Computed values

[r2SCAN on r2SCAN+rVV10 geometries] surface of dried amorphous SiO₂, with exposed Si atoms under strain and 1.4 free OH per square nanometre, Cl atom (in BCl2; bonded to B; one of 2 alike) of reacted BCl3 (split into BCl2 (on O) and Cl (on Si)), coverage = 0.69/nm2 (remark: one small patch, and a learned potential made the glass; the surface is metastable, as it has a lower form; other products may be lower): Bader charge of Cl (ground state) = -0.70 e, Bader charge of Cl (with the core hole, counting its charge) = 0.07 e, adsorbate's gain of Bader electrons with the core hole (which overstates the charge transfer) = 0.14, range of the initial-state Cl 2p3/2 shifts over the like atoms (highest less lowest) = 0.09 eV
[r2SCAN on r2SCAN+rVV10 geometries] OH-terminated amorphous Al₂O₃ (7.2 OH nm⁻²), Cl atom (in CH3Cl2Si; bonded to Si; one of 2 alike) of reacted SiMeCl3 (split into CH3Cl2Si (on O) and Cl (with no bond to the surface)), coverage = 0.90/nm2 (remark: one small patch, and a learned potential made the glass; the surface is metastable, as it has a lower form; other products may be lower): Bader charge of Cl (ground state) = -0.76 e, Bader charge of Cl (with the core hole, counting its charge) = 0.04 e, adsorbate's gain of Bader electrons with the core hole (which overstates the charge transfer) = 0.10, range of the initial-state Cl 2p3/2 shifts over the like atoms (highest less lowest) = 0.10 eV
[r2SCAN on r2SCAN+rVV10 geometries] hydroxylated anatase TiO2(001), with 4.7 terminal OH per nm², Cl atom (in ClMoO2; bonded to Mo) of the adsorbed product of the step O-H* + MoO2Cl2 → O-MoO2Cl* + HCl, coverage 0.78 per nm² (remark: the real surface's full reconstruction is left out; the product may have lower forms): Bader charge of Cl (ground state) = -0.45 e, Bader charge of Cl (with the core hole, counting its charge) = 0.15 e, adsorbate's gain of Bader electrons with the core hole (which overstates the charge transfer) = 0.31
[r2SCAN on r2SCAN+rVV10 geometries] bare W(110), Cl atom (bonded to 3 W of the surface; one of 2 alike) of reacted WCl5 (split into Cl3W (on W) and 2 × Cl (on W)), coverage 0.88 per nm² (remark: other products may be lower): Bader charge of Cl (ground state) = -0.62 e, Bader charge of Cl (with the core hole, counting its charge) = -0.11 e, adsorbate's gain of Bader electrons with the core hole (which overstates the charge transfer) = 0.54
[r2SCAN on r2SCAN+rVV10 geometries] O-precovered Ru(0001) (0.25 ML, hcp sites, 2×2), Cl atom (bonded to Al, and to Ru of the surface) of intact adsorbed AlCl3, coverage = 0.99/nm2: Bader charge of Cl (ground state) = -0.69 e, Bader charge of Cl (with the core hole, counting its charge) = -0.06 e, adsorbate's gain of Bader electrons with the core hole (which overstates the charge transfer) = 0.36
[r2SCAN on r2SCAN+rVV10 geometries] bare m-ZrO₂(-111) surface, Cl atom (in AlCl2; bonded to Al) of reacted AlCl3 (split into AlCl2 (on O and Zr) and Cl (on Zr)), coverage = 0.75/nm2 (remark: other products may be lower): Bader charge of Cl (ground state) = -0.80 e, Bader charge of Cl (with the core hole, counting its charge) = 0.04 e, adsorbate's gain of Bader electrons with the core hole (which overstates the charge transfer) = 0.17
[r2SCAN on r2SCAN+rVV10 geometries] β-Si₃N₄ (0001) with surface densities of 6.0 nm⁻² for NH₂ and 6.0 nm⁻² for NH, Cl atom (in ClHSi; bonded to Si; accepting 2 H bonds from N) of the adsorbed product of the step N-H* + N-SiHCl2* → (N)2SiHCl* + HCl (earlier: SiHCl3 binds at N-H and loses Cl as HCl), coverage = 0.67/nm2 (remark: the product may have lower forms): Bader charge of Cl (ground state) = -0.79 e, Bader charge of Cl (with the core hole, counting its charge) = 0.00 e, adsorbate's gain of Bader electrons with the core hole (which overstates the charge transfer) = 0.22
[r2SCAN on r2SCAN+rVV10 geometries] bare (111)-oriented iridium surface, Cl atom (in Cl3OW; bonded to W, and to Ir of the surface; Cl-W 2.37 Å, Cl-surface Ir 2.45 Å) of reacted WOCl4 (split into Cl3OW (on Ir) and Cl (on Ir)), coverage = 0.98/nm2 (remark: other products may be lower): Bader charge of Cl (ground state) = -0.44 e, Bader charge of Cl (with the core hole, counting its charge) = 0.00 e, adsorbate's gain of Bader electrons with the core hole (which overstates the charge transfer) = 0.72
[r2SCAN on r2SCAN+rVV10 geometries] pristine NiAl (110) facet, Cl atom (bonded to Al and 2 Ni of the surface) of reacted WCl6 (split into Cl4W (on Al and Ni) and 2 × Cl (on Al and Ni)), coverage = 1.08/nm2 (remark: other products may be lower): Bader charge of Cl (ground state) = -0.69 e, Bader charge of Cl (with the core hole, counting its charge) = -0.12 e, adsorbate's gain of Bader electrons with the core hole (which overstates the charge transfer) = 0.55
[r2SCAN on r2SCAN+rVV10 geometries] hydroxylated monoclinic HfO2(-111), with 2.3 terminal OH and 2.3 bridging OH per nm², Cl atom (in Cl3Hf; bonded to Hf, and to Hf of the surface; one of 2 alike) of reacted HfCl4 (split into Cl3Hf (on Hf and O) and Cl (on Hf)), coverage 0.76 per nm² (remark: other products may be lower): Bader charge of Cl (ground state) = -0.67 e, Bader charge of Cl (with the core hole, counting its charge) = 0.04 e, adsorbate's gain of Bader electrons with the core hole (which overstates the charge transfer) = 0.23, range of the initial-state Cl 2p3/2 shifts over the like atoms (highest less lowest) = 0.20 eV
[r2SCAN on r2SCAN+rVV10 geometries] clean amorphous InGaZnO₄ surface, Cl atom (bonded to Mo, and to In of the surface) of intact adsorbed MoO2Cl2, coverage = 0.86/nm2 (remark: one small patch, and a learned potential made the glass; partly dissociated, with a bond stretched by over 18%; at best metastable, as a reacted form is lower): Bader charge of Cl (ground state) = -0.63 e, Bader charge of Cl (with the core hole, counting its charge) = 0.04 e, adsorbate's gain of Bader electrons with the core hole (which overstates the charge transfer) = 0.24
[r2SCAN on r2SCAN+rVV10 geometries] hydrogen-passivated Si(111) surface with one H per outermost Si atom, Cl atom (in Cl2HMoO2; bonded to Mo; one of 2 alike) of reacted MoO2Cl2 (split into Cl2MoO (on H and Si) and O (on Si)), coverage = 0.87/nm2 (remark: other products may be lower): Bader charge of Cl (ground state) = -0.57 e, Bader charge of Cl (with the core hole, counting its charge) = 0.06 e, adsorbate's gain of Bader electrons with the core hole (which overstates the charge transfer) = 0.31, range of the initial-state Cl 2p3/2 shifts over the like atoms (highest less lowest) = 0.13 eV